DFT results

## La2MgTe3Se (Pnma)
HSE06 results
volume: 37.4 Å^3/atom